DFT results

1. MnNi6Ga [P4/mmm]: optPBE-vdW calculated band gap 0.00 eV
2. double perovskite La2NiPtO6, point defect V_La^×, supercell of 40 atoms: PBEsol+DMFT largest screened d-shell local moment in the paramagnetic phase 1.683 μB, max. instantaneous d moment 1.799 μB
3. Hf2TaS2Se4 [P3m1, no. 156], point defect V_Se^× (site 4 of 4), 36-atom cell, μi = μi(pure element): r²SCAN+rVV10+SOC (remark: doubtful: it includes the strain energy of another functional's geometry) defect formation enthalpy ΔHf 2.27 eV
4. MgAgSn [F-43m, no. 216], (110) slab, 4.6 Å slab: PET-MAD-S 1.6 (machine-learned potential) E_surf 0.83 J/m^2
5. Ti3Ir2Ge3 [P-62m, no. 189], (10-10) slab, 18.3 Å slab: PBEsol density of states within about 0.2 eV of the Fermi energy 0.785 states/eV per atom
6. Cs2FeNiC6N6 [Fm-3m, no. 225], point defect V_N^×, supercell of 32 atoms: r2SCAN (remark: doubtful) total magnetic moment per cell 3 μB
7. half-Heusler ErAuSn: r2SCAN calculated band gap 0.00 eV
8. Hf4Ni3P8 [P-4m2, no. 115]: BEEF-vdW density of states within about 0.4 eV of the Fermi energy 0.432 states/eV per atom